DFT results

[PBEsol] strontium dialuminate (space group C2/c): lowest q = 0 optical phonon frequency ν_opt (minus sign if imaginary) = 96.32 cm-1, mean electronic dielectric constant ε∞ = 2.842, static refractive index n(0) averaged over directions = 1.686; vs lab value: refractive index 1.623 (at 589 nm, middle principal value)
[HSE06] CN (space group Pnnm), uniaxial [010] strain of -0.5%: lowest q = 0 optical phonon frequency ν_opt (minus sign if imaginary) = 296.4 cm-1